hexagonal AlC2Mn2Ti (P63/mmc, hexagonal) | r2SCAN meta-GGA | net magnetic moment μ 0.00 μB/atom
monoclinic Br3CsRe6S8 (P21/c, monoclinic) | r2SCAN meta-GGA | NN Re–S separation 2.39 angstrom | NN Re–Br separation 2.55 angstrom | NN Cs–Br separation 3.82 angstrom
EuCuScSeS2 (Cmcm) | r2SCAN meta-GGA | V_zz at the Eu nucleus 5.08 ×10²¹ V/m² | EFG asymmetry parameter η at the Eu site 0.86 | Eu quadrupolar coupling magnitude 111 MHz | highest zero-field quadrupole resonance frequency of the Eu nuclei 30.0 MHz | V_zz at the Cu nucleus 1.89 ×10²¹ V/m² | EFG asymmetry parameter η at the Cu site 0.50
V2W7 (P-3m1) | r2SCAN meta-GGA | V_zz at the V nucleus 0.14 ×10²¹ V/m² | EFG asymmetry parameter η at the V site 0.00 | V quadrupolar coupling magnitude 0.174 MHz | highest zero-field quadrupole resonance frequency of the V nuclei 0.037 MHz
rhombohedral HfNa3O8Sc3 (R-3m, rhombohedral) | r2SCAN meta-GGA | Sc quadrupolar coupling magnitude 15.2 MHz | highest zero-field quadrupole resonance frequency of the Sc nuclei 3.26 MHz | V_zz at the Hf nucleus 21.2 ×10²¹ V/m² | EFG asymmetry parameter η at the Hf site 0.00 | Hf quadrupolar coupling magnitude 1728 MHz | highest zero-field quadrupole resonance frequency of the Hf nuclei 370 MHz
orthorhombic B2Ni5O10Zr (Pmc21, orthorhombic) | r2SCAN+U | stiffness coefficient c11 281 GPa | stiffness coefficient c12 101 GPa | stiffness coefficient c13 99.9 GPa | stiffness coefficient c22 270 GPa | stiffness coefficient c23 119 GPa | stiffness coefficient c33 333 GPa
tetragonal Al7NiY2 (I41md, tetragonal) | r2SCAN meta-GGA | interband ε_2 at 0.5 eV 58 | interband ε_2 at 0.75 eV 51 | interband ε_2 at 1 eV 45 | interband ε_2 at 1.25 eV 39 | interband ε_2 at 1.5 eV 36 | interband ε_2 at 2 eV 27
hexagonal In3Pd2Zr3 (P-62m, hexagonal) | r2SCAN meta-GGA | bulk resistivity times mean free path along the axis where the product is largest 31.9 ×10⁻¹⁶ Ω m²
FeNi2 (Immm) | r2SCAN meta-GGA | density of electronic states at ε_F 0.63 per eV per atom
cubic OZn (Pm-3n, cubic) | r2SCAN + SOC | r2SCAN E_g w/ SOC 1.36 eV; vs observed: OZn (phase not stated): band gap = 3.4 eV (bulk, experimental value)
orthorhombic AmCsCuS3 (Cmcm, orthorhombic) | r2SCAN+rVV10 | V/N 25.9 Å³ per atom
monoclinic KO2 (C2/c, monoclinic) | r2SCAN meta-GGA | ΔE_f -0.89 eV atom⁻¹; vs observed: KO2 (I4/mmm): formation enthalpy = -284.93 kJ/mol, or -0.98437 eV/atom (298 K)
TiVSe4 (P2/m) | r2SCAN+rVV10 | electron occupation of the 3d subshell per titanium atom 2.7 | barycentre of the filled part of the Ti 3d band referenced to the Fermi energy -2.76 eV | electron occupation of the 3d subshell per vanadium atom 3.7 | barycentre of the filled part of the V 3d band referenced to the Fermi energy -2.18 eV | electron occupation of the 4p subshell per selenium atom 4.4 | barycentre of the filled part of the Se 4p band referenced to the Fermi energy -2.92 eV
SrIn3 (Pmmn) | r2SCAN meta-GGA | bulk resistivity times mean free path along the axis where the product is largest 82.5 ×10⁻¹⁶ Ω m²
hexagonal CoGa2Hf6 (P-62m, hexagonal) | r2SCAN meta-GGA | absolute value of the spin moment μ_S at the Co site (SOC included) 0.01 Bohr magnetons | net spin magnetic moment including spin–orbit interaction 0.02 μB per formula unit
tetragonal In4ScZr3 (P4/mmm, tetragonal) | r2SCAN meta-GGA | Sc-3d N(E_F) per eV per Sc atom 0.82 | Zr-4d N(E_F) per eV per Zr atom 0.89 | In-5s N(E_F) per eV per In atom 0.026 | In-5p N(E_F) per eV per In atom 0.17